Relaxed structures from a DFT study of NH2NH adsorbed on Ru(0001) precovered with 3.1 Me-amd per nm²

They can include metastable forms and reference structures, such as a clean host or a free molecule. Learned potentials proposed many of the starting structures, and made any amorphous part.

A slab (C20H48N12Ru100), relaxed in rev-vdW-DF2 with the first 50 atoms held:
180
Lattice="13.5531 0 0 -6.7765 11.7373 0 0 0 25" pbc="T T F"
Ru 0 1.565 6
Ru 2.711 1.565 6
Ru 5.421 1.565 6
Ru 8.132 1.565 6
Ru 10.842 1.565 6
Ru -1.355 3.912 6
Ru 1.355 3.912 6
Ru 4.066 3.912 6
Ru 6.777 3.912 6
Ru 9.487 3.912 6
Ru -2.711 6.26 6
Ru 0 6.26 6
Ru 2.711 6.26 6
Ru 5.421 6.26 6
Ru 8.132 6.26 6
Ru -4.066 8.607 6
Ru -1.355 8.607 6
Ru 1.355 8.607 6
Ru 4.066 8.607 6
Ru 6.776 8.607 6
Ru -5.421 10.955 6
Ru -2.711 10.955 6
Ru 0 10.955 6
Ru 2.711 10.955 6
Ru 5.421 10.955 6
Ru 1.355 0.782 8.138
Ru 4.066 0.782 8.138
Ru 6.777 0.782 8.138
Ru 9.487 0.782 8.138
Ru 12.198 0.782 8.138
Ru 0 3.13 8.138
Ru 2.711 3.13 8.138
Ru 5.421 3.13 8.138
Ru 8.132 3.13 8.138
Ru 10.843 3.13 8.138
Ru -1.355 5.477 8.138
Ru 1.355 5.477 8.138
Ru 4.066 5.477 8.138
Ru 6.777 5.477 8.138
Ru 9.487 5.477 8.138
Ru -2.711 7.825 8.138
Ru 0 7.825 8.138
Ru 2.711 7.825 8.138
Ru 5.421 7.825 8.138
Ru 8.132 7.825 8.138
Ru -4.066 10.172 8.138
Ru -1.355 10.172 8.138
Ru 1.355 10.172 8.138
Ru 4.066 10.172 8.138
Ru 6.777 10.172 8.138
Ru 5.421 1.558 10.247
Ru -0.017 1.571 10.26
Ru 2.713 1.557 10.25
Ru 8.134 1.567 10.283
Ru 10.841 1.573 10.286
Ru -1.358 3.904 10.298
Ru 1.347 3.919 10.271
Ru 4.052 3.917 10.254
Ru 6.781 3.916 10.299
Ru 9.486 3.904 10.308
Ru 8.13 6.248 10.293
Ru -2.709 6.255 10.264
Ru 0.01 6.264 10.281
Ru 2.708 6.267 10.266
Ru 5.43 6.259 10.271
Ru -4.07 8.606 10.267
Ru -1.348 8.6 10.264
Ru 1.356 8.617 10.277
Ru 4.068 8.614 10.258
Ru 6.783 8.613 10.271
Ru -5.423 10.937 10.282
Ru -2.723 10.942 10.272
Ru 0.015 10.954 10.282
Ru 2.706 10.962 10.285
Ru 5.428 10.955 10.279
Ru 1.351 0.763 12.274
Ru 4.1 0.754 12.324
Ru 9.499 0.775 12.325
Ru 12.173 0.777 12.321
Ru 2.659 3.116 12.327
Ru 5.361 3.13 12.324
Ru -1.328 5.496 12.302
Ru 4.077 5.495 12.294
Ru -2.705 7.834 12.286
Ru 2.763 7.824 12.306
Ru 5.394 7.824 12.306
Ru 8.128 7.811 12.309
Ru -1.378 10.135 12.294
Ru 4.081 10.181 12.315
Ru 6.727 0.783 12.358
Ru 0.051 3.139 12.37
Ru 8.106 3.137 12.416
Ru 10.856 3.147 12.428
Ru 1.404 5.473 12.394
Ru 6.766 5.476 12.405
Ru 9.544 5.497 12.379
Ru 0 7.848 12.389
Ru -4.074 10.148 12.414
Ru 1.375 10.157 12.423
Ru 6.781 10.159 12.422
N 5.361 0.981 13.998
N 1.44 2.983 14.229
H 0.942 0.905 14.263
N 5.215 2.375 14.352
N 7.913 3.281 14.525
N 10.967 3.521 14.511
N 1.734 5.274 14.471
N 6.732 5.29 14.51
N 9.823 5.543 14.453
H -1.344 6.429 14.539
H 8.455 7.117 14.548
N -0.095 8.095 14.479
N 1.395 9.876 14.518
N 6.982 10.084 14.52
N -4.245 10.17 14.521
H 9.046 1.541 14.63
H 5.501 6.979 14.62
H 4.948 9.643 14.645
H 11.958 1.692 14.7
H 2.278 7.289 14.665
H -2.168 9.993 14.666
H 3.017 11.179 14.708
H 5.373 0.385 14.835
H 4.313 2.553 14.81
C 1.422 1.685 14.911
H 6.007 2.714 14.912
C 1.75 4.07 15.01
C 10.513 4.623 15.131
C 9.343 6.751 15.098
H -3.469 7.565 15.056
H 2.426 1.319 15.192
C 7.322 4.292 15.18
C -0.862 7.127 15.243
C 0.578 9.03 15.157
C -5.412 10.165 15.181
C 8.412 2.15 15.291
C 11.713 2.569 15.322
C 6.056 6.311 15.301
C 2.311 6.362 15.255
C 5.754 10.007 15.303
C -3.031 10.202 15.322
C 2.323 10.626 15.358
H 3.367 6.16 15.494
H 7.594 1.49 15.647
H -0.889 2.997 15.688
H 5.44 10.997 15.689
H 0.769 1.685 15.804
H -1.66 7.591 15.846
H -2.869 11.189 15.805
H -0.23 6.526 15.921
H 6.754 6.938 15.887
H 5.324 5.879 16.009
H 2.923 9.954 16
H 1.816 11.356 16.014
H 9.031 6.605 16.149
H -3.026 9.441 16.125
H 11.139 2.208 16.198
H 9.027 2.433 16.162
H 1.771 6.53 16.204
H 5.83 9.301 16.151
C 2.201 3.905 16.444
H 3.261 4.203 16.539
C -2.724 4.796 16.603
C 7.22 4.289 16.696
C 0.455 9.133 16.663
C -5.418 10.269 16.695
H 2.1 2.883 16.817
H -1.643 4.674 16.773
H 6.172 4.154 17.015
H -3.01 5.78 16.983
H -0.421 8.602 17.046
H 0.38 10.185 16.974
H 1.635 4.572 17.111
H 7.548 5.253 17.113
H 7.22 10.749 17.059
H -4.565 10.854 17.06
H 7.81 3.496 17.161
H 10.326 4.032 17.217
H 1.345 8.717 17.166
H 8.197 9.271 17.167

A slab (C20H48N12Ru100), relaxed in rev-vdW-DF2 with the first 50 atoms held:
180
Lattice="13.5531 0 0 -6.7765 11.7373 0 0 0 25" pbc="T T F"
Ru 0 1.565 6
Ru 2.711 1.565 6
Ru 5.421 1.565 6
Ru 8.132 1.565 6
Ru 10.842 1.565 6
Ru -1.355 3.912 6
Ru 1.355 3.912 6
Ru 4.066 3.912 6
Ru 6.777 3.912 6
Ru 9.487 3.912 6
Ru -2.711 6.26 6
Ru 0 6.26 6
Ru 2.711 6.26 6
Ru 5.421 6.26 6
Ru 8.132 6.26 6
Ru -4.066 8.607 6
Ru -1.355 8.607 6
Ru 1.355 8.607 6
Ru 4.066 8.607 6
Ru 6.776 8.607 6
Ru -5.421 10.955 6
Ru -2.711 10.955 6
Ru 0 10.955 6
Ru 2.711 10.955 6
Ru 5.421 10.955 6
Ru 1.355 0.782 8.138
Ru 4.066 0.782 8.138
Ru 6.777 0.782 8.138
Ru 9.487 0.782 8.138
Ru 12.198 0.782 8.138
Ru 0 3.13 8.138
Ru 2.711 3.13 8.138
Ru 5.421 3.13 8.138
Ru 8.132 3.13 8.138
Ru 10.843 3.13 8.138
Ru -1.355 5.477 8.138
Ru 1.355 5.477 8.138
Ru 4.066 5.477 8.138
Ru 6.777 5.477 8.138
Ru 9.487 5.477 8.138
Ru -2.711 7.825 8.138
Ru 0 7.825 8.138
Ru 2.711 7.825 8.138
Ru 5.421 7.825 8.138
Ru 8.132 7.825 8.138
Ru -4.066 10.172 8.138
Ru -1.355 10.172 8.138
Ru 1.355 10.172 8.138
Ru 4.066 10.172 8.138
Ru 6.777 10.172 8.138
Ru 4.051 3.913 10.25
Ru -0.001 1.575 10.287
Ru 2.702 1.578 10.264
Ru 5.434 1.555 10.268
Ru 8.124 1.563 10.282
Ru 10.845 1.558 10.271
Ru -1.35 3.927 10.281
Ru 1.355 3.921 10.275
Ru 6.787 3.913 10.254
Ru 9.478 3.907 10.264
Ru 0.001 6.243 10.281
Ru -2.713 6.261 10.28
Ru 2.699 6.27 10.276
Ru 5.425 6.265 10.259
Ru 8.135 6.253 10.27
Ru -4.05 8.613 10.27
Ru -1.369 8.625 10.278
Ru 1.367 8.61 10.266
Ru 4.062 8.614 10.27
Ru 6.767 8.612 10.257
Ru -2.72 10.937 10.269
Ru -5.418 10.961 10.275
Ru 0.008 10.952 10.274
Ru 2.712 10.954 10.293
Ru 5.423 10.955 10.294
Ru 4.04 0.801 12.274
Ru 12.218 0.795 12.312
Ru 2.711 3.124 12.301
Ru 5.415 3.116 12.326
Ru 8.133 3.122 12.311
Ru 10.817 3.126 12.297
Ru 4.122 5.495 12.34
Ru 0.03 7.83 12.283
Ru 2.74 7.823 12.314
Ru 8.116 7.8 12.276
Ru 5.41 7.855 12.305
Ru 6.761 0.736 12.364
Ru 1.377 0.794 12.404
Ru 9.502 0.8 12.396
Ru -0.024 3.18 12.397
Ru -1.421 5.51 12.37
Ru 1.385 5.468 12.418
Ru 6.71 5.484 12.361
Ru 9.463 5.455 12.393
Ru -2.688 7.798 12.37
Ru 1.342 10.129 12.391
Ru -4.1 10.151 12.367
Ru -1.357 10.212 12.364
Ru 4.095 10.2 12.412
Ru 6.839 10.173 12.362
N 5.4 5.207 14.025
N -2.021 6.751 14.233
N -5.35 10.028 14.235
N -0.707 11.484 14.239
H 4.417 1.087 14.281
H -0.018 7.46 14.288
H 7.892 7.906 14.289
H 11.499 2.488 14.425
N 5.341 3.81 14.411
N 1.604 0.586 14.501
N 9.635 0.726 14.489
N -0.304 3.639 14.451
N 1.427 5.178 14.527
N 9.548 5.599 14.494
N 1.088 10.039 14.481
N 4.268 10.614 14.486
H 8.048 2.052 14.653
H 2.029 2.61 14.691
H 7.925 4.358 14.75
H 3.068 6.447 14.736
H 2.599 8.621 14.683
H 5.377 8.857 14.673
H 5.382 5.827 14.847
H 4.451 3.596 14.884
C -0.931 7.421 14.934
C 8.257 8.745 14.937
C 5.032 0.465 14.972
H 6.134 3.542 15.011
C -3.018 6.273 15.043
C 0.114 10.724 15.036
C -5.158 11.122 15.042
C 3.68 11.633 15.132
C -1.367 2.949 15.162
C 0.518 4.423 15.156
H -1.192 8.451 15.224
C 1.93 1.728 15.341
C 8.87 1.672 15.284
C 8.49 5.085 15.348
H -4.272 8.496 15.255
C 1.855 9.128 15.315
C 5.075 9.714 15.297
C 2.43 5.817 15.369
H -2.433 11.527 15.506
H 9.471 2.541 15.607
H 5.461 1.193 15.693
H 7.788 5.884 15.659
H 5.995 10.2 15.661
H -0.985 2.114 15.783
H -1.969 3.624 15.799
H -0.589 6.857 15.818
H 1.213 8.362 15.777
H 7.578 8.705 15.809
H 2.885 1.595 15.882
H 3.08 5.074 15.879
H 1.142 1.926 16.086
H 2.396 9.645 16.123
H 8.423 1.206 16.183
H 1.987 6.449 16.16
H 4.522 9.322 16.173
H 8.877 4.58 16.25
C -2.976 6.539 16.532
C -0.157 10.671 16.523
C -4.912 10.908 16.518
C 10.75 0.107 16.606
C 0.484 4.429 16.673
H -2.549 7.528 16.747
H -4.081 10.203 16.68
H -1.161 10.262 16.725
H 5.035 11.657 16.818
H 10.52 1.129 16.922
H 2.096 0.102 17.042
H 9.575 6.502 16.973
H -5.797 10.465 17.003
H -0.134 11.679 16.964
H -0.27 3.75 17.081
H 1.463 4.127 17.076
H 0.286 5.438 17.072
H -2.351 5.794 17.056
H 0.572 10.052 17.054
H 3.394 11.158 17.249

A slab (C20H48N12Ru100), relaxed in rev-vdW-DF2 with the first 50 atoms held:
180
Lattice="13.5531 0 0 -6.7765 11.7373 0 0 0 25" pbc="T T F"
Ru 0 1.565 6
Ru 2.711 1.565 6
Ru 5.421 1.565 6
Ru 8.132 1.565 6
Ru 10.842 1.565 6
Ru -1.355 3.912 6
Ru 1.355 3.912 6
Ru 4.066 3.912 6
Ru 6.777 3.912 6
Ru 9.487 3.912 6
Ru -2.711 6.26 6
Ru 0 6.26 6
Ru 2.711 6.26 6
Ru 5.421 6.26 6
Ru 8.132 6.26 6
Ru -4.066 8.607 6
Ru -1.355 8.607 6
Ru 1.355 8.607 6
Ru 4.066 8.607 6
Ru 6.776 8.607 6
Ru -5.421 10.955 6
Ru -2.711 10.955 6
Ru 0 10.955 6
Ru 2.711 10.955 6
Ru 5.421 10.955 6
Ru 1.355 0.782 8.138
Ru 4.066 0.782 8.138
Ru 6.777 0.782 8.138
Ru 9.487 0.782 8.138
Ru 12.198 0.782 8.138
Ru 0 3.13 8.138
Ru 2.711 3.13 8.138
Ru 5.421 3.13 8.138
Ru 8.132 3.13 8.138
Ru 10.843 3.13 8.138
Ru -1.355 5.477 8.138
Ru 1.355 5.477 8.138
Ru 4.066 5.477 8.138
Ru 6.777 5.477 8.138
Ru 9.487 5.477 8.138
Ru -2.711 7.825 8.138
Ru 0 7.825 8.138
Ru 2.711 7.825 8.138
Ru 5.421 7.825 8.138
Ru 8.132 7.825 8.138
Ru -4.066 10.172 8.138
Ru -1.355 10.172 8.138
Ru 1.355 10.172 8.138
Ru 4.066 10.172 8.138
Ru 6.777 10.172 8.138
Ru 10.84 1.565 10.234
Ru -0.001 1.564 10.296
Ru 2.702 1.568 10.273
Ru 5.415 1.568 10.271
Ru 8.109 1.582 10.254
Ru -1.344 3.923 10.282
Ru 1.356 3.91 10.274
Ru 4.069 3.909 10.265
Ru 6.77 3.915 10.281
Ru 9.486 3.919 10.266
Ru -2.709 6.264 10.264
Ru -0.001 6.264 10.28
Ru 2.712 6.265 10.266
Ru 5.431 6.272 10.281
Ru 8.126 6.268 10.263
Ru -4.065 8.611 10.276
Ru -1.342 8.609 10.278
Ru 1.347 8.605 10.295
Ru 4.072 8.608 10.295
Ru 6.78 8.613 10.288
Ru 0.004 10.943 10.274
Ru 2.705 10.937 10.286
Ru -5.427 10.958 10.273
Ru -2.714 10.954 10.271
Ru 5.424 10.95 10.284
Ru 4.065 0.752 12.307
Ru 6.739 0.76 12.301
Ru 9.429 0.811 12.282
Ru 12.13 0.819 12.345
Ru 2.744 3.124 12.298
Ru 10.865 3.127 12.331
Ru -1.391 5.487 12.321
Ru 4.097 5.471 12.288
Ru 6.752 5.468 12.312
Ru 9.53 5.489 12.3
Ru -2.706 7.832 12.315
Ru 2.743 7.793 12.312
Ru -4.039 10.18 12.316
Ru -1.383 10.181 12.32
Ru 6.782 10.203 12.319
Ru 1.351 0.786 12.419
Ru 0.028 3.129 12.404
Ru 5.432 3.103 12.415
Ru 8.098 3.191 12.372
Ru 1.39 5.486 12.364
Ru 0.007 7.781 12.435
Ru 5.459 7.82 12.423
Ru 8.146 7.828 12.399
Ru 1.368 10.182 12.417
Ru 4.058 10.166 12.4
N 11.183 1.848 13.972
N 9.913 1.27 14.305
N 1.628 5.698 14.423
N 1.235 0.954 14.525
N 5.701 2.807 14.499
N 0.054 2.964 14.523
N 7.877 3.617 14.456
H 9.513 4.955 14.487
N 0.089 7.428 14.53
N 5.728 7.552 14.512
N 8.037 7.81 14.494
N 3.899 10.2 14.515
N 1.574 10.381 14.518
H 3.8 1.94 14.617
H 2.274 3.733 14.631
H 3.7 7.089 14.628
H -3.443 7.632 14.589
H 5.991 10.192 14.604
H 9.262 1.956 14.712
H -0.836 4.856 14.674
H -4.183 11.109 14.669
H 11.723 2.098 14.805
H 3.57 4.918 14.825
H -1.525 8.722 14.8
H -0.5 10.672 14.79
H 7.248 0.406 14.87
H 10.017 0.426 14.877
C 6.798 3.193 15.146
C 2.505 4.728 15.051
C 0.988 6.633 15.13
C 0.585 1.919 15.181
C 8.872 4.392 15.197
C 6.893 7.661 15.166
C 2.734 10.293 15.183
C 0.458 11.067 15.158
C 4.648 2.166 15.283
C -0.605 3.996 15.322
C 4.554 7.228 15.308
C -4.279 7.91 15.253
C 5.135 10.416 15.263
C -4.903 11.641 15.315
C -0.841 8.122 15.414
H -4.083 8.937 15.614
H 5.241 11.476 15.57
H 4.984 1.209 15.726
H -5.63 10.893 15.685
H -1.574 3.665 15.754
H 9.575 3.765 15.786
H 8.409 5.124 15.877
H 4.693 6.297 15.887
H -1.447 7.404 16.001
H 4.271 8.027 16.015
H 4.276 2.815 16.098
H 2.383 4.652 16.146
H 9.311 7.221 16.115
H -0.344 8.801 16.127
H 2.44 0.303 16.176
H 0.019 4.344 16.16
H 5.236 9.791 16.166
H 0.455 11.016 16.261
C 1.242 6.805 16.613
C 0.449 1.839 16.69
C 6.83 3.135 16.659
C 6.932 7.629 16.683
C 2.761 10.37 16.702
H 2.207 6.386 16.917
H 1.249 7.871 16.872
H 0.453 0.8 17.039
H 6.455 2.164 17.012
H -0.481 2.307 17.036
H 7.84 3.272 17.058
H 6.179 3.909 17.102
H 7.295 6.656 17.057
H 5.947 7.8 17.128
H 7.616 8.398 17.067
H 3.541 9.714 17.109
H 1.807 10.06 17.14
H 2.979 11.39 17.068
H 1.282 2.363 17.192
H 0.454 6.331 17.223
